First-principles data

PBEsol run on trigonal Fe5Ge (P-3m1), (11-20) biaxial strain, ε = -0.5% finished: electronic DOS in a window of about ±0.2 eV centered on the Fermi energy = 0.814 states/eV per atom, electron spin polarization in an energy window around E_F = -22.25 %, highest spin magnetic moment among all atomic sites = 2.359 μB, strain energy E_s = 0.650 meV/atom, average in-plane normal stress (+ tensile, − compressive) = -2.071 GPa